| compound | case | method | mean length of the bonds involved in the stretch [Å] |
|---|---|---|---|
| α-cristobalite SiO2(101) slab bearing 4.9 single silanols (≡Si-OH) per square nanometer of surface | band of the O-H stretch of hydrogen-bonded OH bonded to Hf (one mode per cell) at the reacting site before the step O-Hf(C5H5)(OH)2* + H2O → O-Hf(OH)3* + CpH (earlier: HfCp(NMe2)3 binds at O-H and loses NMe2 as HNMe2, then H2O replaces the grafted group's NMe2 with OH, releasing HNMe2 (twice)), cell covering 1.6 square nanometres | PBEsol | 0.987 |